crystal & case & method & remark & result \\
\hline
amorphous SiO2 with 4.1 OH per nm² & etch step (*O)2SiCl2 + HCl(g) + H2O(g) → (*O)SiCl3 + *OH + H2O(g) (HCl breaking the Si-O back bond, with H2O as the proton's relay; once the site has reacted with 1 HCl), at the Si that starts bonded to O at 1.60, O at 1.61, Cl at 2.02 and Cl at 2.04 Å, whose 1.61 Å bond breaks, 1.45 nm² cell & HSE06-D3(BJ)//r²SCAN+rVV10 with a CCSD(T) cluster correction & r2SCAN+rVV10 missed its lab check on barriers; a proton is already shared or passed in the adsorbed state; one patch of a glass that a learned potential made; one site of one small amorphous model; the surface is metastable, as it has a lower form & forward barrier from the adsorbed state 1.08 eV; effective activation energy E$_{a}$,eff (largest rise from any state to any subsequent state, desorption included) 1.08 eV \\
H-Ge(110) surface with each top Ge atom singly terminated & etch step (*Ge)(*GeH)Ge(OH)2 + HF(g) → (*Ge)GeF(OH)2 + *GeH2 (HF breaking the Ge-Ge chain bond; once the site has reacted with 1 H2O), 1.36 nm² surface cell & rev-vdW-DF2//r²SCAN+rVV10 & r2SCAN+rVV10 missed its lab check on barriers; a higher saddle may lie on the way & forward barrier from the adsorbed state 1.67 eV; barrier height relative to the separated reactants 1.09 eV; E$_{a}$,rev 0.76 eV \\
clean Si(001)-(2×1) surface & reaction H2O(g) → OH* + H* (dissociative adsorption) at facing atoms of two dimer rows (bare Si and bare Si), 2.36 nm² supercell & HSE06-D3(BJ)//r²SCAN+rVV10 & r2SCAN+rVV10 missed its lab check on barriers; a state with two lone dangling bonds may have a lower, spin-polarized form & forward barrier from the adsorbed state 0.96 eV; E$_{TS}$ relative to the separated reactants 0.06 eV; E$_{a}$,rev 2.39 eV \\
β-Si$_{3}$N$_{4}$(0001) with surface group densities of 6.0 nm⁻² for NH$_{2}$ and 6.0 nm⁻² for NH & etch step (*N)2(*NH)SiBr + HF(g) → (*N)2SiBrF···*NH2 (HF adding across the Si-N back bond (to *NH)), 1.50 nm² surface cell & rev-vdW-DF2//r²SCAN+rVV10 & r2SCAN+rVV10 missed its lab check on barriers; a higher saddle may lie on the way & forward barrier from the adsorbed state 1.50 eV \\